Compound	Case	Functional	Remark	Transition level above valence band of monolayer WSe2 (-1/-2) [eV]
Se vacancy near the interface of amorphous HfO2 on monolayer WSe2	1.6 Å from interface 1 on the monolayer WSe2 side, 3-fold W-coordinated site	r²SCAN+rVV10	one site in one model; one charge is only metastable; the same calculation in HSE06 missed its lab check	1.46